Computed values

Crystal; Space group; System; Functional; Remark; Result
elementary step CHOH* → COH* + H* on D0₂₃-type ZrAl₃(110) with Al termination; -; -; harmonic transition-state theory on optB88-vdW//rev-vdW-DF2; the same calculation in rev-vdW-DF2 missed its lab check on barriers; "log10 k_fwd (s⁻¹) at 200 °C 1.9; log10 k_fwd (s⁻¹) at 300 °C 3.8; log10 k_fwd (s⁻¹) at 400 °C 5.1; 300 °C reverse rate constant per site at unit coverages, log10(k/s⁻¹) 7.6"
interstitial H near the interface of SiO2 on Si0.75Ge0.25(110) strained to Si; -; 0.2 Å into the Si0.75Ge0.25 from interface 1, bonded to 1 Si at charge +1, bonded to 1 Si at charge -1; HSE06; one site in one model; "net spin magnetic moment in charge state +1 0.00 Bohr magnetons; shortest bond length of the H atom, to Si, charge state +1 1.478 Å; IAO atomic charge of H for the defect in charge state +1 -0.08 e"
amorphous indium gallium zinc oxide with an atomic ratio of In:Ga:Zn = 2:1:3; -; "O atom (neighbours Ga at 1.93 Å (which has 4 O), In at 2.08 Å (5 O), In at 2.23 Å (6 O); 1.95 Å from the defect) at an O vacancy (charge +2; the missing O was bonded to 3 In and 1 Zn; nearest metals In at 2.1 Å, In at 2.4 Å, In at 2.7 Å, Zn at 2.8 Å and Zn at 3.4 Å)"; HSE06 ΔSCF on r²SCAN geometries; "not checked against measurements; a learned potential made the glass; includes a lasting rearrangement of the glass; without the cell's charged background, about 0.2 eV higher per unit of positive charge"; ΔEB(O 1s) with respect to the pristine-film O average 0.36 eV
β-PbF2(111); -; ligand transfer F* + SiCl2(CH3)2 → Cl* + SiFCl(CH3)2, which hands Cl to a top Pb atom (originally bonded to 7 F), 1.35 nm² cell; RPBE//r²SCAN+rVV10; not checked against measurements; energy of the most strongly bound state found relative to the separated reactants 0.37 eV
non-crystalline In-Zn oxide of metal composition In:Zn = 1:3; -; "Zn atom (bonded to 4 O; 3.32 Å from the defect) at interstitial H (charge +1; as a hydroxyl; nearest metals Zn at 2.4 Å, Zn at 2.5 Å, Zn at 2.7 Å, In at 2.8 Å and Zn at 3.0 Å)"; r²SCAN; "not checked against measurements; a learned potential made the glass; without the cell's charged background, about 0.2 eV higher per unit of positive charge; with the core hole its sign may differ"; "Zn 1s XPS binding energy shift (initial-state approximation) referenced to the mean of all Zn sites in the defect-free film -0.59 eV; initial-state Zn 1s core-level shift (CLS) from the same atom's binding energy in the pristine structure 0.07 eV"
Ni(Me-amd)2 adsorbed on Al-terminated NiAl(100); -; Me-amd: N,N'-dimethylacetamidinate; r²SCAN+rVV10//rev-vdW-DF2; "the same calculation in rev-vdW-DF2 missed its lab check on binding energies; some starts fell apart, so it may be short-lived"; "harmonic Gibbs free energy of adsorption at 10 Pa and 200 °C -4.79 eV; harmonic Gibbs free energy of adsorption at 10 Pa and 300 °C -4.39 eV; harmonic Gibbs free energy of adsorption at 10 Pa and 400 °C -4.00 eV"
bare Ge(001)-2×1 surface; -; neutral S atom on Ge's site, 1.28 nm² surface cell; r²SCAN+rVV10; -; "average S–host bond length in the topmost atomic layer 2.43 Å; average bond length between S in the second atomic layer and its host neighbors 2.49 Å; mean S–host bond length in the third atomic layer (between the dimer rows) 2.42 Å; mean S–host bond length at a layer-3 site under a dimer row 2.47 Å; mean distance from sulfur in the sixth atomic layer to its bonded host neighbours 2.53 Å; mean S–host bond length in the ninth atomic layer 2.53 Å"
reaction Al(CH3)2Cl* → Al(CH3)2* + Cl* on Al/Sc-terminated Al3Sc(111) precovered with 2.5 (MeCp) per nm²; -; surface cell area 2.03 nm²; harmonic transition-state theory on RPBE//rev-vdW-DF2; "the surface itself rearranges; the layer rearranges into a higher form than its reference, and a lower one may exist; may include a further rebuilding of the surface; may be too fast, as any rise to the separated fragments isn't counted"; log10 γ (reaction probability per gas-phase collision with the surface, no blocking by the layer, 300 °C) -15.8
β-ZrF₄(100) plus one ZrF₄ formula unit; -; reaction Zr* + 4 F* + 2 N2H4(g) → ZrF4(N2H4)2(g) at the added Zr atom (originally bonded to 6 F), 1.54 nm² surface cell; RPBE//r²SCAN+rVV10; not checked against measurements; overall energy of reaction per atom etched -1.43 eV
cubic boron monoarsenide; F4̄3m; substitutional erbium impurity at the boron site; r²SCAN with HSE06 band edges; "not converged with the cell's size; 4f levels left out"; "(+1/+2) defect level above the top of the valence band 0.32 eV; (+1/+2) defect level below the bottom of the conduction band 1.51 eV; (0/+1) defect level above the top of the valence band 0.57 eV; (0/+1) defect level below the bottom of the conduction band 1.26 eV"
reaction SiN(CH2CH(CH3)(O))(CH3)2* → dmap* + Si* on Ni(111); -; dmap: 1-dimethylamino-2-propoxide; rev-vdW-DF2; not checked against measurements; reaction energy relative to isolated adsorbed species, without coadsorbate interactions -0.32 eV
Ti migration along the Σ5 (310)[001] symmetric tilt grain boundary in fcc Al; -; -; PBEsol; "the same calculation in r2SCAN missed its lab check; may depend on the cell's width"; "activation energy in the easiest direction minus the bulk value -0.91 eV; minimum Qgb plus segregation energy, relative to lattice diffusion -0.97 eV"